{"formula": "a-HfO2 (6.7 OH/nm²)", "case": "reaction [C6H6N]* + Hf(OiPr)4 → OiPr* + [C6H6N]Hf(OiPr)3 (Hf(OiPr)4 = tetraisopropoxohafnium) at a full inhibitor layer of aniline (bound by aniline + OH* → C6H6N* + H2O; 4.2 per nm²), less one molecule per cell,, slab cell with a surface area of 1.19 nm²", "xc": "optB88-vdW//r2SCAN+rVV10", "remark": "not checked against measurements; one patch of a glass that a learned potential made; the separated products may be too high", "net reaction energy with reactants and products at infinite separation [eV]": 0.21}